Calculated properties

With rev-vdW-DF2, we obtain for the band of the bend of OH bonded to Ga (one mode per cell) at the reacting site after the step O-SiH2(NEt2)* + H2O → O-SiH2(OH)* + HNEt2 (earlier: SiH2(NEt2)2 binds at O-H and loses NEt2 as HNEt2) on amorphous InGaZnO4 surface with 6.9 OH groups per nm² (1.2 nm² surface cell) (remark: such values missed their lab check in r2SCAN+rVV10; one small patch, and a learned potential made the glass; the product may have lower forms) a harm. freq. of 825 1/cm.
Calculations on a Ge dangling bond (backed by two Si and one Ge) near the interface of SiO2 on relaxed Si0.5Ge0.5(001) (0.9 Å into the Si0.5Ge0.5 from interface 1, total charge 0, reaction: Ge-H + HF → Ge-F + H2) with HISS (remark: one path at one site in one model; not checked against measurements) yield an EIS − [E(neutral passivated site) + E(HF, gas)] of -0.13 eV, a transition-state energy relative to the isolated neutral passivated site and gas-phase HF of 1.94 eV, a product-state energy referenced to the isolated neutral passivated defect and gaseous HF of 0.86 eV and a reaction energy for infinitely separated reactants and products of -0.17 eV.